Computed values

Formula & Symmetry & Functional & net magnetic moment μ [μB/atom] \\
\hline
Tc4Al11 & P-1 & r2SCAN & 0.00 \\